Task: estimate the r2SCAN+rVV10 result for VF₄ [No. 14].
Answer: largest atomic magnetic moment 0.74 μ_B, volume magnetization μ_0M 0.00 T and ferromagnetic stabilization energy relative to the lowest competing magnetic order -7 meV per magnetic atom

Q: What does PBE give for Tl4SnTe2Se [I4/mcm]?
A: The ΔE_f is -0.28 eV/atom.

Q: What does r²SCAN give for Al₂O₂BrCl [No. 25]?
A: The ΔE_f is -2.48 eV/atom.

Q: What does HSE06 give for EuB2O3F2 [P21]?
A: The HSE06 band gap is 4.75 eV.

Task: estimate the r²SCAN result for Ca₂Ge₂F [No. 12].
Answer: ΔE_f -1.68 eV/atom

Q: What does r2SCAN+rVV10 give for SrP [No. 189]?
A: The density is 3.50 g/cc, the decomposition energy (negative if stable) is -19 meV/atom and the atomisation energy per atom is 4.00 eV/atom.

Task: estimate the PBEsol result for GaMgLiH₆ [No. 1].
Answer: ΔE_f -0.10 eV/atom

Q: What does PBE give for CrF₄ [No. 136]?
A: The largest atomic magnetic moment is 1.47 μ_B, the volume magnetization μ_0M is 0.00 T and the ferromagnetic stabilization energy relative to the lowest competing magnetic order is -28 meV per magnetic atom.

Task: estimate the PBE result for Ni₂EuSb₂ [No. 139].
Answer: ΔE_f -0.55 eV/atom

Q: What does r²SCAN give for Mg₄H₂₉B₇ [No. 8]?
A: The V/N is 15.0 Å3/atom.

Q: What does r2SCAN+U give for LiMgNiTeO6 [P1] (remark: the magnetic order is undecided)?
A: The magnetic moment per atom is 0.10 μB/atom.

Task: estimate the r²SCAN result for LaNi2Si2N [I4/mmm].
Answer: calculated energy gap 0.00 eV

Q: What does r²SCAN give for RhSrH₇ [No. 5]?
A: The net Bader charge of hydrogen is -0.25 e.

Q: What does HSE06 give for Ta₂HfO₇ [No. 4] (no spin)?
A: The V/N is 12.6 Å3/atom.

Task: estimate the r²SCAN result for YCd(CO3)2 [R-3].
Answer: density 3.93 g/cc, atomisation energy per atom 5.65 eV/atom and Fermi-level density of states 0.251 per eV per atom

Task: estimate the r2SCAN+U result for V₃Hg₂F₁₂ [No. 12].
Answer: V/N 25.6 Å3/atom

Task: estimate the r²SCAN result for CrLa₂O₆ [No. 68].
Answer: ΔE_f -3.02 eV/atom

Q: What does HSEsol give for Rb2LiAgCl6 [I4/mmm]?
A: The calculated energy gap is 1.46 eV.

Q: What does r2SCAN+rVV10 give for CuSiO₃ [No. 51]?
A: The density is 4.14 g/cc, the decomposition energy (negative if stable) is 56 meV/atom and the atomisation energy per atom is 5.60 eV/atom.

Q: What does r²SCAN give for RhCo₃N [No. 221]?
A: The magnetic moment per atom is 1.32 μB/atom.

Task: estimate the PBE result for Hf₂MnO₆ [No. 136].
Answer: density 8.02 g/cc, decomposition energy (negative if stable) 82 meV/atom and atomisation energy per atom 6.73 eV/atom

Q: What does r2SCAN+rVV10 give for Rh₂CsSb₂ [No. 139]?
A: The ΔE_f is -0.57 eV/atom.

Task: estimate the r²SCAN result for LuGdSeS [No. 160].
Answer: ΔE_f -2.05 eV/atom

Task: estimate the r²SCAN result for IrNi₃GdB [No. 21].
Answer: largest atomic magnetic moment 7.06 μ_B, volume magnetization μ_0M 1.01 T, absolute spin polarisation at the Fermi level 30 % and ferromagnetic stabilization energy relative to the lowest competing magnetic order 8 meV per magnetic atom